First-principles data

## hexagonal La2O3 [P-3m1], N on O's site next to Zr on La's site, charge +1, spin 1/2, on the O site with 6 La at a mean 2.73 Å, about C1 symmetry, nucleus: La with 6 O at 2.36 to 2.76 Å and 1 N at 2.81 Å, 2.81 Å from the atom with the most spin
HSE06 hybrid DFT results
remark: this charge is never the stable one; the isotropic part lacks core polarization
¹³⁹La Fermi contact hyperfine coupling: 18.0 MHz
anisotropic ¹³⁹La hyperfine coupling constant b (A∥ = a + 2b): 14.0 MHz